Computed values

[PBEsol] α-AlAsO4, biaxially strained by +1.5% in the (0001) plane: calculated bandgap energy = 4.08 eV